- PdAu5Al6 (C2/m): DFT-PBEsol density of states within about 0.4 eV of the Fermi energy 0.253 states/eV per atom
- ScGaGeSiO7 (P1), under biaxial strain of -3% in the (001) plane: DFT-r2SCAN longest Ga bond length in the first coordination shell 2.033 Å, strain perpendicular to the (001) plane 2.648 %
- La2ZnMoO6 (R-3): DFT-PBE calculated E_g 0.0 eV
- Ru3HgC (Pm-3m), [110] axis strained uniaxially by -3%: DFT-r2SCAN density of states within about 0.2 eV of the Fermi energy 0.635 states/eV per atom